DFT results

| compound | space group | method | result |
|---|---|---|---|
| La-Ni-Ru compound La3NiRu | Pmmn | r2SCAN meta-GGA | mean atoms-in-molecules (AIM) charge on La 0.94 e; mean atoms-in-molecules (AIM) charge on Ni -1.26 e; mean atoms-in-molecules (AIM) charge on Ru -1.57 e |
| Mn-Nb-Ga compound Mn2NbGa | P4/mmm | r2SCAN meta-GGA | mean atoms-in-molecules (AIM) charge on Mn 0.00 e; mean atoms-in-molecules (AIM) charge on Nb 0.53 e; mean atoms-in-molecules (AIM) charge on Ga -0.53 e |
| HInO2 | Pnnm | r2SCAN meta-GGA | mean atoms-in-molecules (AIM) charge on In 1.98 e; mean atoms-in-molecules (AIM) charge on O -1.30 e; mean atoms-in-molecules (AIM) charge on H 0.63 e |
| MnScCr2Se6 | R3 | r2SCAN meta-GGA | mean atoms-in-molecules (AIM) charge on Mn 1.21 e; mean atoms-in-molecules (AIM) charge on Sc 1.77 e; mean atoms-in-molecules (AIM) charge on Cr 1.26 e; mean atoms-in-molecules (AIM) charge on Se -0.92 e |
| C24H24FeN6O2S2 | P-1 | r2SCAN+rVV10 | mean atoms-in-molecules (AIM) charge on N -1.37 e; mean atoms-in-molecules (AIM) charge on H 0.12 e; mean atoms-in-molecules (AIM) charge on Fe 1.54 e; mean atoms-in-molecules (AIM) charge on C 0.25 e; mean atoms-in-molecules (AIM) charge on O -1.22 e; mean atoms-in-molecules (AIM) charge on S 0.20 e |
| rubidium platinum phosphide (Rb3PtP2) | C2/c | r2SCAN+rVV10 | mean atoms-in-molecules (AIM) charge on Rb 0.74 e; mean atoms-in-molecules (AIM) charge on Pt -0.87 e; mean atoms-in-molecules (AIM) charge on P -0.68 e |
| La-Y-Ga compound La2YGa4 | Immm | r2SCAN meta-GGA | mean atoms-in-molecules (AIM) charge on La 1.19 e; mean atoms-in-molecules (AIM) charge on Y 1.67 e; mean atoms-in-molecules (AIM) charge on Ga -1.01 e |
| barium lanthanum silver selenide (Ba2LaAg5Se6) | C2/m | r2SCAN+rVV10 | mean atoms-in-molecules (AIM) charge on Ag 0.24 e; mean atoms-in-molecules (AIM) charge on Ba 1.46 e; mean atoms-in-molecules (AIM) charge on La 1.82 e; mean atoms-in-molecules (AIM) charge on Se -0.99 e |